Crystal; Case; Functional; Remark; Initial-state ΔBE(O 1s) vs. the O mean in the defect-free film [eV]; ΔEB(O 1s, initial state) with respect to the same site in the defect-free cell [eV]
amorphous InGaZnO4; "O atom (bonded to 1 In, 1 Ga and 1 Zn; 3.21 Å from the defect) at interstitial H (charge -1; as H on metal; nearest metals In at 1.9 Å, In at 2.0 Å, Ga at 3.2 Å, Ga at 3.3 Å and Ga at 3.4 Å)"; r2SCAN meta-GGA; "not checked against measurements; a learned potential made the glass; usually not the lowest form at this charge; includes a lasting rearrangement of the glass; without the cell's charged background, about 0.2 eV higher per unit of positive charge; with the core hole its sign may differ"; -0.52; -0.04